First-principles data

Crystal	Space group	Theory	Remark	Result
cobalt diperchlorate (Co(ClO4)2)	R-3, rhombohedral	r2SCAN+rVV10	the magnetic order is undecided	site magnetic moment (max.) 2.59 Bohr magnetons; μ_0M 0.25 T; magnetic energy difference ΔE = E_other − E_FM (lowest-energy other order) 0.0 meV per magnetic atom
ScB3C3	Pm-3n, cubic	PBE	-	net magnetic moment μ 0.00 μB/atom
EuPdIn2	Cmcm, orthorhombic	r²SCAN	-	density ρ 8.60 g/cm³; ΔE vs. competing phases -39 meV/atom; E_coh per atom 3.49 eV/atom; N(E_F) 0.58 per eV per atom
Ba2Mn3As4	Ibam, orthorhombic	r²SCAN	-	V/N 24.6 Å³ per atom
Pd5As	C2/m, monoclinic	PBE	-	net magnetic moment μ 0.00 μB/atom
KBaHgBi	F-43m, cubic	PBE	-	density ρ 6.39 g/cm³; E_coh per atom 2.00 eV/atom
Fe2CoSn3	Cmmm	PBE	-	site magnetic moment (max.) 1.83 Bohr magnetons; μ_0M 0.00 T; unsigned degree of spin polarisation at E_F 0.0 %; magnetic energy difference ΔE = E_other − E_FM (lowest-energy other order) -24 meV per magnetic atom
UAu2Si	Cmcm	r²SCAN	-	net magnetic moment μ 0.00 μB/atom